Computed values

[DFT-PBEsol] intermetallic Mg9LaSc2 [C2/m], neutral vacant Sc site, supercell size: 36 atoms: density of electronic states g(E) within roughly 0.4 eV on either side of the Fermi level = 0.864 states/eV per atom
[DFT-PBEsol] intermetallic CsKIn2Pb2 [P4mm] (remark: doubtful): density of electronic states g(E) within roughly 0.4 eV on either side of the Fermi level = 0.204 states/eV per atom
[BLYP] zirconium titanium niobium nitride Zr3TiNb2N6 [P1]: density of electronic states g(E) within roughly 0.4 eV on either side of the Fermi level = 0.383 states/eV per atom
[DFT-PBEsol] intermetallic Nb13Rh3 [Amm2], Pd at the Rh position (next to 11 Nb and 3 Rh), on 1 of 6 sublattice sites: density of electronic states g(E) within roughly 0.4 eV on either side of the Fermi level = 0.842 states/eV per atom